Simulation summary

## GaZr₃C (Cmcm, No. 63)
r²SCAN results
calculated band-gap energy: 0.00 eV

## Sr₅As₃O₁₂F apatite
r²SCAN results
modulus of elasticity in shear: 36 GPa
Young's modulus E: 93 GPa

## (1 1 6) CdAg₂GeTe₄ surface (I4̄2m, No. 121)
r²SCAN results
remark: perhaps lowered by a distortion
surface formation energy: 0.34 J/m²

## GaCrO3 (C2/c)
r²SCAN+U results
remark: without scattering by spins
lattice thermal conductivity along the a axis at 600 K from the Boltzmann transport equation with r2SCAN+U: 9.75 W/(m·K)
lattice thermal conductivity along the b axis at 600 K (BTE, r2SCAN+U): 12.27 W/(m·K)
κ_L along c at 600 K (r2SCAN+U, phonon BTE): 16.04 W/(m·K)
phonon thermal conductivity κ_ph in the direction where it is highest, from the Boltzmann equation with r2SCAN+U at 600 K: 16.18 W/(m·K)
average lattice thermal conductivity of the isotopically pure crystal at 600 K (BTE, r2SCAN+U): 12.81 W/(m·K)

## MoTaCa₂O₆ (P2₁/c, No. 14)
r²SCAN+U results
density: 6.14 g/cm3
energy above the convex hull of competing phases: -35 meV atom⁻¹

## CdAsP (Pna2₁, No. 33)
HSE results
magnetic moment per atom: 0.00 μB/atom

## NbZrSb (I4/mmm, No. 139)
r²SCAN results
E_f: -0.63 eV atom⁻¹

## Pr6OsO12 (R-3)
r²SCAN results
E_f: -3.12 eV atom⁻¹

## HfTa3C4 (R-3m)
r²SCAN, from the Fermi surface results
mean free-carrier plasma frequency ω_pl: 6.04 eV

## MgAg₂SiS₄ (I4̄2m, No. 121)
r²SCANh results
calculated band-gap energy: 2.64 eV

## V3N2 (R-3c)
r²SCAN results
root-mean-square Fermi speed ⟨v_F²⟩^(1/2): 2.44 10⁵ m/s
plasma frequency along the a axis: 3.36 eV
ω_p,b: 3.36 eV
c-axis plasma frequency: 3.50 eV

## (1 0 0) Sc₃NSe₃ surface (Pnma, No. 62)
r²SCAN results
ionisation energy: 5.53 eV